Simulation summary

With r²SCAN+rVV10, we obtain for Cs₃SO₄H (P4̄3m) (uniaxial strain ε = +2% along [111]) a hole conductivity effective mass (directional harmonic mean) of 0.549 m0, a ΔE vs. the undeformed cell of 0.613 meV/atom and a longitudinal stress in uniaxial tension (+) or compression (−) of 0.577 GPa.
With LDA, we obtain for Cs6OSe2 (P-3m1) (at 1.5 GPa) a hole conductivity effective mass (directional harmonic mean) of 0.934 m0.
Calculations on CuNCO (P2₁/m) (+1.5% biaxial (001) strain at constant perpendicular cell length) with r²SCAN+D3(BJ) yield a hole conductivity effective mass (directional harmonic mean) of 1.664 m0.
Calculations on MgSn₂Br₆ (C2/m) with LDA yield a hole conductivity effective mass (directional harmonic mean) of 0.960 m0, an isotropic shear modulus μ (Hill approximation) of 11.95 GPa, a Young's modulus (Voigt–Reuss–Hill average) of 31.67 GPa and a VRH Poisson's ratio of 0.326.
With PBEsol, we obtain for Pb₂Cd₂SnSe₅ (P1̄) (pressurized to 1 GPa) (remark: doubtful: the gap is so narrow that the bands may be inverted) a hole conductivity effective mass (directional harmonic mean) of 0.314 m0.
With GLLB-SC, we obtain for HP1-SiS₂ (P2₁/c) (ε = -3.6% along [001], all other strain components zero) a hole conductivity effective mass (directional harmonic mean) of 1.395 m0.
With LDA, we obtain for pyrite-type SiN₂ ((001) in-plane biaxial strain of +2.4%) (remark: doubtful) a hole conductivity effective mass (directional harmonic mean) of 0.718 m0.
With TASK, we obtain for Aurivillius-phase BaBi₂Nb₂O₉ a hole conductivity effective mass (directional harmonic mean) of 1.532 m0 and a median of the optical transition energies of 7.534 eV.
Calculations on Sr3Y4O9 (R3) with r²SCAN (remark: doubtful) yield a hole conductivity effective mass (directional harmonic mean) of 1.836 m0.
With r²SCAN+D3(BJ), we obtain for Ga₂Te₅ (Cmc2₁) (remark: doubtful) a hole conductivity effective mass (directional harmonic mean) of 0.495 m0.
Calculations on C7H6N4O (P-1) with r²SCAN+D4 yield a hole conductivity effective mass (directional harmonic mean) of 4.798 m0.
Calculations on Pb₂Lu₂O₅ (P4/mmm) with WC yield a hole conductivity effective mass (directional harmonic mean) of 0.541 m0.
With r²SCAN+D3(BJ), we obtain for AlAsSe (P2₁/m) a hole conductivity effective mass (directional harmonic mean) of 0.797 m0.
Calculations on Rb₂TiClBr₅ (I4mm) with HSE06 (remark: doubtful) yield a hole conductivity effective mass (directional harmonic mean) of 1.237 m0.
With r²SCAN+rVV10, we obtain for C₂H₄O₂SSe (Pc) a hole conductivity effective mass (directional harmonic mean) of 1.688 m0.
Calculations on Ba₂TiO₃F₂ (P4/nmm) with PBEsol yield a hole conductivity effective mass (directional harmonic mean) of 1.555 m0.